Relaxed structures from a DFT study of As on Al's site at the Al core of the perfect 60° dislocation in AlAs (F-43m)

They can include metastable forms and reference structures, such as a clean host or a free molecule. Learned potentials proposed many of the starting structures, and made any amorphous part.

The defect in the dipole's cell (Al287As289), relaxed in r2SCAN:
576
Lattice="18.933 -19.7561 -0.9002 22.6942 19.7561 0.4501 0 0 16.0645" pbc="T T T"
As 23.01 -3.715 -0.033
Al 18.33 -2.871 -0.036
Al 25.315 -2.88 -0.036
As 20.879 -6.994 0.144
Al 23.186 -6.178 0.11
As 16.09 -3.743 0.066
As 30.218 -3.582 0.087
As 20.673 -16.879 0.22
Al 23.044 -16.047 0.212
As 23.203 -13.578 0.235
Al 25.561 -12.791 0.239
As 25.605 -10.303 0.208
Al 20.944 -9.456 0.214
Al 27.945 -9.483 0.235
As 27.925 -6.977 0.16
Al 16.267 -6.185 0.222
Al 30.254 -6.098 0.205
Al 16.223 -16.029 0.314
Al 18.609 -12.74 0.278
As 18.638 -10.284 0.274
As 16.302 -13.577 0.359
Al 14.072 -9.48 0.405
As 14.009 -7.054 0.406
Al 11.622 -3.006 0.431
Al 32.637 -2.881 0.44
As 11.12 -0.626 0.354
As 11.782 -10.29 0.532
Al 9.458 -6.37 0.638
As 40.491 -0.436 0.586
As 7.139 -7.06 0.746
As 9.447 -3.987 0.762
Al 30.341 0.668 0.782
Al 5.159 -2.843 0.897
Al 34.496 7.056 0.937
As 32.454 -0.459 0.994
Al 1.227 0.441 1.05
As 36.556 3.061 0.968
Al 32.197 3.974 0.959
As 32.174 6.365 1.026
As 5.747 -0.43 1.091
Al 8.185 0.34 1.084
As 8.859 2.756 1.132
As 29.985 3.049 1.092
Al 29.845 10.286 1.127
As 35.659 0.795 1.17
Al 11.362 3.458 1.24
As 11.335 6.005 1.22
Al 27.595 7.069 1.192
As 13.674 9.45 1.226
As 27.548 9.493 1.214
Al 25.482 3.731 1.334
As 25.34 6.178 1.291
Al 13.666 6.93 1.284
Al 20.725 6.987 1.348
As 20.683 9.45 1.323
Al 16.018 10.282 1.296
Al 22.991 10.29 1.299
As 23.044 12.749 1.33
As 16.084 12.773 1.297
Al 18.446 13.574 1.339
Al 25.35 13.608 1.295
As 16.256 2.845 1.411
As 23.236 2.856 1.439
Al 18.565 3.689 1.438
As 18.415 6.157 1.354
As 18.652 16.035 1.382
As 25.531 16.061 1.377
Al 21.027 16.89 1.417
As 14.417 -0.524 1.515
As 28.333 -0.384 1.614
Al 16.661 0.393 1.614
As 21.371 -0.436 1.692
Al 23.638 0.417 1.671
Al 21.797 -2.876 1.948
As 19.519 -3.709 1.995
As 26.594 -3.673 2.018
Al 28.928 -2.795 2.035
As 24.392 -6.986 2.134
Al 19.708 -6.163 2.146
Al 14.916 -2.91 2.055
Al 19.589 -16.031 2.247
Al 22.063 -12.743 2.246
As 22.107 -10.275 2.226
Al 24.436 -9.464 2.209
As 17.427 -7 2.231
As 31.478 -6.898 2.25
Al 26.718 -6.154 2.152
As 17.263 -16.889 2.313
As 19.736 -13.571 2.28
As 29.125 -10.334 2.261
Al 17.502 -9.447 2.288
Al 15.213 -12.709 2.385
As 15.216 -10.276 2.402
Al 12.862 -6.259 2.431
Al 33.858 -6.112 2.388
As 12.738 -3.841 2.421
As 33.997 -3.606 2.408
As 12.899 -13.427 2.516
Al 36.45 -2.834 2.453
Al 10.63 -9.526 2.565
As 10.601 -7.124 2.621
Al 39.473 0.447 2.607
As 37.089 -0.401 2.725
Al 33.669 0.897 2.672
Al 6.05 -6.214 2.776
Al 8.442 -3.102 2.808
As 6.129 -3.781 2.881
As 33.157 3.216 3.012
Al 35.463 3.929 2.956
As 9.014 -0.73 3.107
As 2.297 -0.411 3.06
Al 4.678 0.439 3.094
As 5.249 2.869 3.119
Al 7.682 3.624 3.138
Al 28.817 3.828 3.128
Al 31.033 7.107 3.065
As 30.998 9.514 3.115
As 7.791 6.116 3.153
As 28.763 6.254 3.164
Al 10.165 6.896 3.212
Al 12.511 10.326 3.217
Al 26.416 10.313 3.233
As 12.669 2.732 3.278
As 26.625 2.897 3.349
As 14.889 6.131 3.312
Al 24.184 7.004 3.304
As 17.193 9.455 3.312
As 24.131 9.456 3.297
Al 19.524 10.278 3.33
As 19.589 12.747 3.347
As 26.441 12.75 3.287
Al 21.921 13.583 3.348
Al 13.132 0.267 3.424
Al 14.996 3.644 3.382
Al 22.061 3.703 3.434
As 21.899 6.16 3.357
Al 17.218 6.974 3.351
As 22.127 16.041 3.415
Al 24.466 16.915 3.4
As 19.778 2.863 3.466
Al 27.135 0.503 3.606
As 17.89 -0.436 3.665
As 24.891 -0.428 3.695
Al 20.16 0.415 3.661
As 23.021 -3.703 3.986
Al 18.332 -2.867 3.98
Al 25.328 -2.869 3.983
Al 23.192 -6.169 4.128
As 16.091 -3.739 4.083
As 30.353 -3.423 4.116
As 20.685 -16.876 4.248
Al 23.054 -16.04 4.234
As 25.624 -10.283 4.225
Al 20.945 -9.453 4.233
As 20.884 -6.989 4.162
As 27.973 -6.925 4.177
Al 16.27 -6.18 4.239
Al 30.309 -5.992 4.227
Al 16.139 -16.041 4.318
As 23.212 -13.57 4.253
Al 25.571 -12.777 4.256
Al 18.606 -12.745 4.296
As 18.64 -10.285 4.29
Al 27.966 -9.448 4.252
As 16.3 -13.587 4.372
Al 14.074 -9.469 4.426
As 14.011 -7.045 4.425
Al 11.622 -3.004 4.448
Al 32.898 -2.722 4.433
As 11.119 -0.624 4.369
As 11.776 -10.252 4.572
As 40.479 -0.433 4.634
Al 9.459 -6.371 4.656
As 7.14 -7.059 4.762
As 9.448 -3.987 4.778
As 33.601 -0.322 4.763
Al 36.022 0.438 4.756
Al 5.161 -2.844 4.914
As 36.519 2.878 4.855
Al 34.48 7.104 4.99
As 5.745 -0.43 5.106
Al 8.185 0.34 5.1
Al 1.229 0.446 5.076
As 8.86 2.757 5.149
As 29.92 3.116 5.149
Al 32.148 3.998 5.079
As 32.167 6.391 5.073
Al 29.846 10.286 5.144
As 11.337 6.008 5.237
Al 27.6 7.061 5.185
As 13.677 9.456 5.243
As 27.551 9.487 5.219
Al 11.364 3.46 5.257
As 25.341 6.179 5.305
Al 13.668 6.934 5.3
As 20.684 9.452 5.336
Al 16.019 10.294 5.308
Al 22.993 10.29 5.312
As 23.045 12.749 5.347
As 16.079 12.791 5.308
Al 18.439 13.603 5.344
Al 25.352 13.607 5.31
As 16.257 2.847 5.426
Al 25.475 3.733 5.362
As 18.416 6.159 5.369
Al 20.727 6.988 5.361
As 18.627 16.087 5.391
As 25.532 16.061 5.394
Al 21.027 16.891 5.427
As 14.418 -0.522 5.53
As 23.232 2.855 5.452
Al 18.566 3.691 5.452
Al 16.661 0.394 5.627
As 21.379 -0.435 5.697
As 28.301 -0.366 5.691
Al 23.651 0.417 5.662
As 19.518 -3.71 6.01
As 26.626 -3.656 6.028
Al 21.797 -2.875 5.962
As 24.405 -6.977 6.149
Al 14.916 -2.908 6.071
Al 28.972 -2.768 6.066
Al 30.269 0.928 6.086
As 22.112 -10.273 6.241
Al 24.441 -9.457 6.224
As 17.426 -7.007 6.246
Al 19.706 -6.165 6.162
Al 26.732 -6.138 6.163
As 17.228 -16.896 6.307
Al 19.562 -16.034 6.259
As 19.734 -13.573 6.296
Al 22.062 -12.742 6.262
As 29.127 -10.326 6.277
Al 17.497 -9.456 6.303
As 31.481 -6.886 6.266
Al 15.2 -12.73 6.394
As 15.209 -10.293 6.417
Al 33.858 -6.117 6.416
As 12.738 -3.837 6.439
Al 12.863 -6.253 6.45
As 34.021 -3.628 6.461
Al 36.465 -2.85 6.537
Al 10.626 -9.506 6.6
As 10.6 -7.108 6.648
As 37.067 -0.44 6.733
Al 39.428 0.428 6.668
Al 6.051 -6.218 6.793
Al 8.443 -3.103 6.825
Al 32.68 0.726 6.82
As 6.131 -3.784 6.898
Al 35.537 3.807 6.886
As 33.243 3.089 7.008
As 35.598 6.232 6.951
As 9.016 -0.731 7.121
As 2.296 -0.412 7.082
Al 4.679 0.44 7.111
As 5.252 2.87 7.139
Al 31.026 7.134 7.099
As 30.994 9.537 7.144
Al 7.684 3.627 7.155
Al 28.771 3.926 7.152
As 7.794 6.12 7.169
As 28.738 6.33 7.202
Al 10.167 6.901 7.227
Al 12.511 10.335 7.23
Al 26.418 10.308 7.244
As 12.67 2.733 7.294
As 14.891 6.132 7.327
Al 24.184 7.006 7.319
As 17.192 9.46 7.324
As 24.132 9.457 7.312
Al 19.522 10.286 7.338
As 26.442 12.747 7.3
Al 13.134 0.268 7.439
As 26.612 2.902 7.381
Al 14.997 3.645 7.397
Al 22.057 3.701 7.448
As 21.9 6.158 7.37
Al 17.219 6.978 7.364
As 19.582 12.759 7.352
Al 21.918 13.584 7.362
As 22.118 16.044 7.431
Al 24.462 16.914 7.415
As 19.775 2.862 7.48
Al 27.052 0.484 7.647
As 17.89 -0.438 7.676
As 24.826 -0.438 7.721
Al 20.16 0.414 7.668
As 23.022 -3.708 7.998
Al 18.329 -2.871 7.994
Al 25.331 -2.871 7.99
Al 23.192 -6.173 8.142
As 16.089 -3.744 8.098
As 30.357 -3.431 8.149
Al 23.045 -16.042 8.248
As 25.623 -10.283 8.24
Al 20.944 -9.456 8.247
As 20.884 -6.992 8.176
As 27.972 -6.925 8.193
Al 30.309 -5.999 8.249
As 20.671 -16.876 8.259
Al 16.148 -16.05 8.333
As 23.21 -13.571 8.269
Al 25.569 -12.777 8.271
Al 18.601 -12.748 8.312
As 18.638 -10.289 8.305
Al 27.965 -9.447 8.268
Al 16.267 -6.186 8.254
As 16.296 -13.593 8.385
Al 14.072 -9.482 8.44
As 14.009 -7.055 8.44
As 11.121 -0.622 8.385
Al 11.622 -3.003 8.466
Al 32.895 -2.756 8.478
As 11.783 -10.295 8.576
Al 9.457 -6.365 8.681
As 40.487 -0.438 8.667
Al 35.978 0.444 8.719
As 7.138 -7.055 8.786
As 9.447 -3.983 8.8
As 33.587 -0.362 8.782
Al 5.159 -2.843 8.927
As 36.534 2.862 8.866
Al 32.194 3.957 9.038
Al 34.494 7.05 8.979
As 5.752 -0.431 9.118
Al 8.19 0.34 9.113
Al 1.229 0.443 9.102
As 29.932 3.124 9.118
As 32.175 6.355 9.076
As 8.861 2.757 9.165
Al 27.58 7.093 9.224
As 27.541 9.511 9.248
Al 29.843 10.29 9.174
Al 11.364 3.46 9.272
As 11.337 6.009 9.252
As 25.331 6.185 9.328
Al 13.667 6.933 9.315
As 13.676 9.455 9.256
As 20.682 9.45 9.344
Al 16.019 10.287 9.328
Al 22.991 10.29 9.327
As 16.081 12.777 9.331
Al 25.35 13.604 9.323
As 16.257 2.844 9.441
Al 25.462 3.739 9.384
As 18.415 6.159 9.384
Al 20.726 6.987 9.373
As 23.042 12.748 9.36
Al 18.445 13.572 9.376
As 18.645 16.035 9.438
As 25.529 16.059 9.408
As 14.418 -0.526 9.546
As 23.22 2.858 9.474
Al 18.565 3.69 9.468
Al 21.026 16.885 9.456
Al 16.662 0.392 9.641
As 21.353 -0.441 9.715
As 28.27 -0.379 9.697
Al 23.613 0.418 9.687
As 19.514 -3.715 10.024
As 26.612 -3.663 10.043
Al 21.791 -2.88 9.973
Al 30.255 0.908 10.001
Al 14.915 -2.912 10.087
Al 28.954 -2.779 10.08
Al 24.437 -9.462 10.24
As 24.399 -6.983 10.164
Al 19.702 -6.171 10.176
Al 26.725 -6.146 10.178
As 17.222 -16.906 10.328
Al 19.555 -16.041 10.276
As 19.728 -13.578 10.312
Al 22.057 -12.747 10.278
As 22.108 -10.277 10.257
As 29.125 -10.331 10.292
Al 17.493 -9.463 10.318
As 17.422 -7.013 10.262
As 31.479 -6.898 10.283
Al 15.197 -12.743 10.408
As 15.206 -10.304 10.432
Al 33.858 -6.131 10.441
Al 12.862 -6.261 10.465
As 12.737 -3.844 10.454
As 34.016 -3.647 10.504
Al 10.634 -9.533 10.605
Al 36.465 -2.87 10.56
As 10.603 -7.13 10.659
As 37.004 -0.444 10.703
Al 39.397 0.416 10.685
Al 6.045 -6.21 10.811
Al 8.44 -3.097 10.842
Al 32.635 0.693 10.827
As 6.127 -3.777 10.915
Al 35.537 3.776 10.899
As 33.243 3.05 11.006
As 35.598 6.206 10.963
As 9.016 -0.727 11.139
As 2.318 -0.419 11.092
Al 4.69 0.437 11.124
Al 28.779 3.915 11.14
Al 31.041 7.1 11.109
As 5.249 2.869 11.152
Al 7.681 3.625 11.17
As 7.791 6.118 11.185
As 28.742 6.321 11.212
Al 10.165 6.897 11.242
As 31.001 9.509 11.158
Al 12.509 10.326 11.246
As 12.67 2.73 11.309
As 14.89 6.128 11.342
Al 24.177 7.008 11.341
As 17.191 9.454 11.345
As 24.125 9.458 11.332
Al 26.409 10.318 11.271
As 26.436 12.755 11.321
As 26.618 2.9 11.391
Al 14.997 3.641 11.413
As 21.893 6.161 11.389
Al 17.218 6.974 11.382
Al 19.526 10.266 11.357
As 19.591 12.728 11.374
Al 21.919 13.579 11.38
Al 24.463 16.911 11.433
Al 13.134 0.266 11.455
As 19.772 2.861 11.499
Al 22.053 3.704 11.471
As 22.12 16.038 11.456
Al 27.025 0.476 11.645
As 17.882 -0.442 11.695
As 24.803 -0.443 11.731
Al 20.149 0.413 11.689
As 23.008 -3.715 12.011
Al 18.328 -2.874 12.01
Al 25.31 -2.877 12
As 16.088 -3.747 12.114
As 20.877 -6.998 12.191
As 27.961 -6.939 12.208
Al 23.183 -6.179 12.156
As 30.33 -3.461 12.158
As 20.67 -16.878 12.274
Al 23.042 -16.044 12.263
As 23.206 -13.574 12.284
Al 18.597 -12.752 12.328
Al 25.566 -12.783 12.287
As 18.633 -10.293 12.321
As 25.618 -10.29 12.256
Al 20.939 -9.461 12.262
Al 27.96 -9.459 12.284
Al 16.266 -6.19 12.27
Al 30.298 -6.023 12.264
Al 16.146 -16.057 12.356
As 16.294 -13.6 12.402
As 11.121 -0.625 12.401
Al 14.072 -9.488 12.455
As 14.008 -7.061 12.455
Al 11.622 -3.005 12.48
Al 32.849 -2.792 12.513
As 11.786 -10.311 12.591
Al 9.457 -6.369 12.687
As 40.51 -0.44 12.658
As 7.137 -7.056 12.794
As 9.447 -3.986 12.811
As 33.501 -0.385 12.833
Al 36.031 0.385 12.785
Al 5.159 -2.842 12.946
As 36.54 2.828 12.88
Al 34.503 7.032 12.995
As 5.752 -0.431 13.138
Al 8.189 0.34 13.132
Al 1.237 0.439 13.098
As 29.947 3.156 13.121
Al 32.233 3.918 13.051
As 32.188 6.322 13.097
As 8.86 2.756 13.18
Al 27.583 7.079 13.237
Al 29.842 10.29 13.175
Al 11.363 3.457 13.287
As 11.335 6.004 13.267
As 25.332 6.179 13.344
Al 13.667 6.926 13.33
As 13.675 9.444 13.269
As 27.543 9.501 13.262
Al 16.015 10.283 13.349
Al 22.989 10.29 13.348
Al 25.348 13.607 13.346
Al 25.478 3.732 13.406
As 18.414 6.156 13.402
Al 20.725 6.984 13.396
As 20.682 9.446 13.369
As 23.042 12.748 13.38
As 16.074 12.774 13.36
Al 18.442 13.556 13.383
As 25.531 16.06 13.428
As 16.255 2.843 13.459
As 23.229 2.859 13.491
Al 18.563 3.688 13.487
As 18.638 16.007 13.452
Al 21.009 16.892 13.47
As 14.417 -0.526 13.564
As 21.349 -0.442 13.734
As 28.238 -0.409 13.674
Al 16.66 0.392 13.662
Al 23.609 0.418 13.703
As 19.512 -3.717 14.041
Al 21.79 -2.881 13.993
Al 30.175 0.942 13.964
As 26.578 -3.681 14.053
Al 14.916 -2.912 14.103
Al 28.911 -2.821 14.072
As 24.385 -6.994 14.179
Al 19.701 -6.172 14.192
Al 26.71 -6.165 14.191
As 17.216 -16.942 14.342
Al 19.542 -16.052 14.289
As 19.724 -13.586 14.327
Al 22.052 -12.753 14.293
As 22.101 -10.284 14.272
As 29.123 -10.34 14.308
Al 17.491 -9.465 14.335
Al 24.43 -9.472 14.255
As 17.42 -7.015 14.278
As 31.478 -6.916 14.295
Al 15.195 -12.749 14.423
As 15.203 -10.309 14.449
Al 12.863 -6.259 14.479
Al 33.848 -6.108 14.463
As 12.738 -3.842 14.469
As 33.994 -3.611 14.549
Al 36.496 -2.8 14.548
Al 10.632 -9.523 14.61
Al 39.345 0.36 14.646
As 10.602 -7.123 14.669
Al 6.048 -6.214 14.825
As 37.026 -0.446 14.759
As 6.129 -3.781 14.93
Al 8.442 -3.101 14.856
Al 32.631 0.649 14.905
Al 35.56 3.736 14.917
As 35.597 6.177 14.988
As 2.308 -0.414 15.106
Al 4.683 0.438 15.141
As 33.259 2.994 15.053
Al 31.035 7.12 15.103
As 9.015 -0.73 15.156
As 5.249 2.868 15.166
Al 7.681 3.623 15.185
Al 28.823 3.903 15.196
As 7.79 6.114 15.2
As 28.748 6.312 15.226
As 30.998 9.524 15.161
As 12.668 2.73 15.326
Al 10.164 6.891 15.257
As 24.128 9.457 15.348
Al 12.51 10.314 15.258
Al 26.414 10.311 15.287
As 26.44 12.749 15.338
As 26.649 2.884 15.404
Al 14.995 3.641 15.431
As 14.888 6.128 15.36
As 21.897 6.159 15.408
Al 17.217 6.971 15.399
Al 24.181 7.007 15.357
As 17.192 9.45 15.361
Al 19.524 10.271 15.378
As 19.588 12.736 15.394
Al 21.917 13.583 15.396
Al 24.462 16.915 15.447
Al 13.132 0.265 15.472
As 19.775 2.861 15.516
Al 22.057 3.701 15.488
As 22.121 16.041 15.463
As 24.8 -0.45 15.744
As 17.888 -0.439 15.715
Al 20.157 0.414 15.712
Al 27.029 0.443 15.672
